r2SCAN+rVV10//rev-vdW-DF2 predicts that SiH₃Cl(ads) → SiH₂Cl(ads) + H(ads) on CoSi(100) with mixed Co/Si termination (remark: the same calculation in rev-vdW-DF2 missed its lab check; it probably has a faster way to split; the slab's lower magnetic state isn't used) has an activation barrier from the adsorbed reactant of 0.38 eV and an energy of the transition state relative to the gas-phase reactant of -1.40 eV. RPBE//rev-vdW-DF2 gives the dissociation step *Ru(PF₂)₂(PF₃)₂ → *Ru(PF₂)(PF₃)₂ + *PF₂ on the (0001) facet of Ru an activation barrier from the adsorbed reactant of 0.20 eV. r2SCAN+rVV10//rev-vdW-DF2 gives the reaction CHOH* → COH* + H* on Ir(211) (remark: the same calculation in rev-vdW-DF2 missed its lab check) an activation barrier from the adsorbed reactant of 0.31 eV. RPBE//rev-vdW-DF2 gives Si₂H₆(ads) → 2 SiH₃(ads) on Mo(110) with 10.7 preadsorbed O atoms per nm² (lateral cell area: 1.12 nm²) (remark: the layer rearranges into a higher form than its reference, and a lower one may exist; an adsorbate has partly split; an adsorbed state may be short-lived; it may split as it lands; the layer has a lower arrangement that the search missed; the reactant is unbound in this method, so this means little) an activation barrier from the adsorbed reactant of 0.63 eV. r2SCAN+rVV10//rev-vdW-DF2 gives the surface reaction CH₃OH(ad) → CH₃(ad) + OH(ad) on Si-terminated TiSi₂(021) (C49 phase, axis order a < c < b) (remark: the same calculation in rev-vdW-DF2 missed its lab check; a structure isn't fully relaxed; a lower path, on which other bonds change too, may exist) an activation barrier from the adsorbed reactant of 0.54 eV and an energy of the transition state relative to the gas-phase reactant of -0.03 eV. optB88-vdW//rev-vdW-DF2 gives decomposition of adsorbed Rh(CH₂CHCH₂)₃ to adsorbed Rh(CH₂CHCH₂)₂ and adsorbed CH₂CHCH₂ on Rh(111) with 12.7 preadsorbed H atoms per nm² (lateral cell area: 1.57 nm²) (remark: the same calculation in rev-vdW-DF2 missed its lab check on clean surfaces' barriers; DFT didn't follow the whole path) an activation barrier from the adsorbed reactant of 0.19 eV. optB88-vdW//rev-vdW-DF2 gives the reaction SiH2I* → SiH2* + I* on Mo/Si-terminated tetragonal MoSi2(110) (remark: the same calculation in rev-vdW-DF2 missed its lab check) an activation barrier from the adsorbed reactant of 0.26 eV.